compound; space group; system; functional; remark; result
ZnCuF₄; Cmmm; -; r2SCAN+U; -; "energy above hull 14 meV/atom; density 5.01 g/cm³"
MnPt5Ga; P4/mmm; -; r²SCAN; metallic, and in good metals electrons carry most of the heat; "bulk over shear modulus 2.60; longitudinal sound speed 4.23 km/s; transverse sound speed 2.13 km/s; mean sound speed 2.39 km/s; Debye temperature 284 K; minimum lattice thermal conductivity 0.75 W/(m K)"
C₁₉H₁₆BrP; P2₁; -; r2SCAN+rVV10 shifted to the HSE06 gap; -; "refractive index at long wavelengths 1.92; electronic permittivity 3.68; refractive index at 589 nm 2.00; birefringence at long wavelengths 0.184; birefringence at 589 nm 0.220; Abbe number 13"
Sn₈CoCa₂; P4/mmm; -; r²SCAN; -; "field gradient Vzz (Ca) 0.61 ×10²¹ V/m²; field gradient's asymmetry (Ca) 0.00; quadrupole coupling size (Ca) 0.604 MHz; highest NQR line (Ca) 0.129 MHz; field gradient Vzz (Co) 0.18 ×10²¹ V/m²; field gradient's asymmetry (Co) 0.00"
Sr2Zn2As3; C2/m; -; r²SCAN; -; "hole mass (along b) 0.19 m_e; hole mass (at 7° from the normal to the ab plane) 0.59 m_e; hole mass (at 7° from a) 6.2 m_e"
AgCu₂Mg₃Y₃; P-62m; -; r²SCAN; -; "nearest neighbours (Mg–Ag) 2.76 Å; nearest neighbours (Mg–Cu) 2.87 Å; nearest neighbours (Y–Cu) 3.04 Å"
AlCu₄Ce; Cmmm; -; r²SCAN; -; "plasma frequency 3.81 eV; rms Fermi velocity 3.67 ×10⁵ m/s; resistivity times mean free path 13.9 ×10⁻¹⁶ Ω m²; lowest plasma frequency 3.36 eV; highest plasma frequency 4.10 eV; resistivity times mean free path along best axis 12.7 ×10⁻¹⁶ Ω m²"
Pu₂YK₃Se₆; C2/m; -; r2SCAN+rVV10; -; "nearest neighbours (Y–Se) 2.89 Å; nearest neighbours (Pu–Se) 2.94 Å; nearest neighbours (K–Se) 3.27 Å"
C10H20I2N2O2Si2; P21/c; -; r2SCAN+rVV10 shifted to the HSE06 gap; -; "refractive index at 589 nm (at 20° from c) 1.70; refractive index at 589 nm (at 34° from a) 1.78; refractive index at 589 nm (along b) 1.84"
PtNi₃V; Cm; -; r²SCAN; -; magnetic moment 0.2 μB/atom
Nb₃SCl₇; P3m1; -; r2SCAN+rVV10; -; formation energy -1.7 eV/atom
InZn₂Pd₅Y₂; P4/mbm; -; r²SCAN; -; "width of hyperbolic range 0.00 eV; mean interband ε2 from 800 to 2500 nm 37"
Pu₃PaCs₃Se₈; R-3m; -; r2SCAN+rVV10; -; magnetic moment 1.1 μB/atom
hexagonal neodymium phosphate; -; -; r2SCAN shifted to the HSE06 gap; 4f levels left out; "onset of direct absorption at 1 per μm 7.37 eV; calculated onset above band gap 0.35 eV; onset of direct absorption at 10 per μm 7.64 eV; direct absorption at 589 nm 0.00 per μm; efficiency of an ideal solar cell 0.5 μm thick by direct absorption 0.0 %"
Pt₂IrMg₄; R-3m; -; r²SCAN; -; formation energy -0.6 eV/atom
Sr3Pd4Sb4; Pmmm; 121Sb Mössbauer spectrum; r2SCAN+rVV10; -; mean isomer shift against InSb 1.31 mm/s
BaSi2O5; Pnma; -; HSE06; -; calculated band gap 6.6 eV
AuPdLa₂; Amm2; -; r²SCAN; -; "mean Bader charge (La) 1.44 e; mean Bader charge (Pd) -1.37 e; mean Bader charge (Au) -1.51 e"
La2NiGaO6; P21/c; -; HSE06; -; calculated least direct gap 2.13 eV
TlMn(PO4)2; R-3; -; HSE06; -; sizes of the largest moments within atomic spheres (Mn) 2.60 μB
Rb2EuMgSb2; P-4m2; -; r2SCAN+rVV10 shifted to the HSE06 gap; -; "calculated onset above band gap 0.21 eV; onset of direct absorption at 10 per μm 2.22 eV; direct absorption at 589 nm 7.6 per μm; efficiency of an ideal solar cell 0.5 μm thick by direct absorption 25.8 %"
As₆O₁₃; P2₁/m; -; r²SCAN; -; electron effective mass 0.39 m_e
GaZrAu₂; I4/mmm; -; r²SCAN; -; "quadrupole coupling size (Ga) 37.8 MHz; highest NQR line (Ga) 18.9 MHz"
Hf2V4Zn3C3; C2/c; -; r²SCAN; -; calculated band gap 0.0 eV
AuBiBaSe₃; P2₁/m; -; r2SCAN+rVV10; -; electron effective mass 0.39 m_e
ordered Sr₀.₅Ca₀.₅Ga₂O₄; Imm2; -; r²SCAN; -; "nearest neighbours (Ga–O) 1.84 Å; nearest neighbours (Ca–O) 2.37 Å; nearest neighbours (Sr–O) 2.58 Å"
Fe₂Sb₃Se; Pm; -; r²SCAN; -; formation energy 0.0 eV/atom
tetragonal platinum(II) sulfide; -; -; r²SCAN; -; "electrons per atom (filled shells, Pt 5d) 8.7; band centre from the valence band top (filled shells, Pt 5d) -2.80 eV; electrons per atom (filled shells, S 3p) 4.4; band centre from the valence band top (filled shells, S 3p) -4.72 eV"
β-calcium tetraborate; -; -; r²SCAN; -; "field gradient Vzz (Ca) 1.37 ×10²¹ V/m²; field gradient's asymmetry (Ca) 0.79; quadrupole coupling size (Ca) 1.35 MHz; highest NQR line (Ca) 0.270 MHz"
Ba2AgGaN; P21/m; -; r2SCAN+rVV10; -; "elastic constant (C11) 43.9 GPa; elastic constant (C12) 34.1 GPa; elastic constant (C13) 17.8 GPa; elastic constant (C22) 60.1 GPa; elastic constant (C23) 28.5 GPa; elastic constant (C33) 38.8 GPa"
Zn₆Cu₅Ni; Cmmm; -; r²SCAN; -; "absorption of a small sphere in water (400 to 700 nm) 29 μm²/μm³; absorption of a small sphere in water (700 to 1350 nm) 1.4 μm²/μm³"
YScGa3; Cmcm; -; r²SCAN; -; "interband ε2 (0.5 eV) 28; interband ε2 (0.75 eV) 36; interband ε2 (1 eV) 33; interband ε2 (1.25 eV) 23; interband ε2 (1.5 eV) 24; interband ε2 (2 eV) 16"